First-principles data

r²SCAN+rVV10 predicts that monoclinic TlBS₃ (010) (P2₁/c, no. 14) (film thickness 17.6 Å) has an ionization energy of 4.94 eV. rev-vdW-DF2 gives the (001) surface of rock-salt ScN (Fm-3m) (13.6 Å film) a surface energy of 1.49 J/m2. r2SCAN meta-GGA gives orthorhombic NaGaF₄ (Cmcm, no. 63) (remark: doubtful) a hole mass (harmonic mean over directions) of 3.011 m_e. GGA-PBEsol predicts that monoclinic Al₄GeO₈ (C2/m, no. 12) has a calculated widest gap near the Fermi level of 3.882 eV and a calculated gap between filled and empty levels of 3.882 eV. HSE06@PBE predicts that an isolated sheet of monoclinic W₂S₃Se (Cm, no. 8) (1-layer) has an electron affinity of 3.28 eV. vdW-DF-cx gives a neutral Ge-on-Hf antisite in HfGeO4 (Cmmm) (24-atom cell, from the pure elements) (remark: doubtful: it includes the strain energy of another functional's geometry) a formation energy of 6.43 eV. PBE0@PBE predicts that monoclinic PbZnS₂ (010) (Cm, no. 8) (film thickness 3.8 Å) (remark: doubtful: the cells may differ in a second way, such as a distortion that only some of them made, so their differences needn't come from the stated change) has a calculated smallest direct gap of 4.241 eV. SCAN predicts that a (001) film of SiO2 (about 9 Å thick, with Te for the outermost O) has an ionization energy of 5.90 eV. PET-OMat-S+D3(BJ) (machine-learned potential) predicts that a neutral N vacancy (site 5 of 8) in Ga3V3N8 (Pm) (28-atom cell, from the pure elements) has a formation energy of 1.89 eV. HSE06@PBE gives alpha-cristobalite GeO₂ (001) (film thickness 9.1 Å) an electron affinity of 5.66 eV. GGA-PBEsol predicts that a vanadium-on-silicon substitution (site 2 of 5) in rhombohedral Si₅CGe₄ (R3m, no. 160) (site fraction 1/15) has a lattice constant a of 3.740 Å, a lattice constant c of 47.10 Å, a mean distance from the doped site to its 4 nearest neighbours of 2.390 Å and a change in volume per atom of 0.190 %. AM05 gives a neutral Y vacancy in rock-salt YN (Fm-3m) (32-atom cell) (remark: doubtful: the moment doesn't fit the electron count, so bands are partly filled on this k-mesh) a net spin moment of the cell of 0.896 μB and a largest spin moment on one atom of 0.069 μB. GGA-PBE gives Y6O8Cl (P1) (close pair) a shortest distance between the two Cl atoms of 3.186 Å. PBE0 gives a neutral S vacancy (site 1 of 2) in Li3BS3 (Pnma) (28-atom cell) a calculated widest gap near the Fermi level of 3.387 eV and a calculated gap between filled and empty levels of 3.387 eV. PET-OMAD-S (machine-learned potential) gives wurtzite MgO (112̄0) (film thickness 9.9 Å) a surface energy of 1.47 J/m2. As measured, MgO (Fm-3m) has a surface energy of 1.2 J/m² (single crystal, solid-vapour). MACE-MPA-0 (machine-learned potential) gives the neutral point defect v_Ni in tetragonal LaNi₂P₂ (I4/mmm, no. 139) (25-atom supercell, referenced to the pure elements) a formation energy of 0.82 eV. RPBE predicts that the (11-20) surface of CSi3 (P3m1) (3.4 Å film) (remark: doubtful: it includes the strain energy of another functional's geometry) has a surface energy of 0.42 J/m2. PET-OMat-S (machine-learned potential) predicts that a neutral Co-on-Ni antisite in CoNiSi4 (P4/mmm) (24-atom cell, from the pure elements) has a formation energy of -0.19 eV. GGA-PBE gives scheelite-type PbWO₄ (I4₁/a, no. 88) a hole mass (harmonic mean over directions) of 1.556 m_e. GGA-PBE gives the neutral point defect v_Zn in cubic Laves phase ZrZn₂ (24-site supercell) (remark: doubtful) a density of states within about 0.4 eV of the Fermi level of 1.020 states/eV per atom. PBE+rVV10L predicts that Pb substituting for Sc (site 2 of 2) in YSc4N5 (Immm) (1 in 12) has a net spin moment of the cell of 0.957 μB and a largest spin moment on one atom of 0.201 μB. r2SCAN meta-GGA predicts that a neutral P vacancy in Al4PBi2Sb (P3m1) (32-atom cell) has a mean outward shift of the defect site's first shell of neighbours of -0.235 Å and a largest shift of a host atom of 0.966 Å. GGA-PBE predicts that monoclinic Sb₄Se₃Te₃ (C2/m, no. 12) has a formation energy of -0.18 eV/atom. GGA-PBEsol predicts that the neutral point defect v_Ni (next to 3 Cd, 2 Ni and 6 Ti) in hexagonal TiNiCd (P6̄2m, no. 189) (27-site supercell) has a density of states within about 0.4 eV of the Fermi level of 0.981 states/eV per atom. vdW-DF2 predicts that the point defect P_Ge in cubic Si₄GeC₃ (P4̄3m, no. 215) (site fraction 1/4) has a density of states within about 0.4 eV of the Fermi level of 0.043 states/eV per atom. DFT-LDA gives orthorhombic InGa₂Al₂As₅ (010) (Imm2, no. 44) (film thickness 6.1 Å) an ionization energy of 5.23 eV. AM05 gives the point defect Zn_Ga in alpha-Ga₂O₃ (R3̄c, no. 167) (site fraction 1/16) (remark: doubtful: it includes the strain energy of another functional's geometry) a substitution energy of 2.86 eV. EAM (force field) predicts that monoclinic CuAl₃ (C2/m, no. 12) has a volume of 15.5 Å³/atom. r2SCAN meta-GGA gives monoclinic SnPbGe₆Te₈ (Cm, no. 8) a density of 6.253 g/cm³, a mean distance to the nearest neighbour of 2.841 Å, a lattice constant a of 28.23 Å, a lattice constant b of 4.266 Å, a lattice constant c of 7.871 Å and a β of the conventional cell of 92.95 °. GGA-PBE gives trigonal SnSi₂Ge₃ (P3m1, no. 156) a volume of 24.5 Å³/atom. GGA-PBEsol gives the (110) surface of Li2PtGa (F-43m) (6.3 Å film) a work function of 3.74 eV. r2SCAN meta-GGA predicts that rhombohedral Hf₂ZrCN (112̄0) (R3m, no. 160) (film thickness 6.5 Å) has a calculated band gap of 0.00 eV.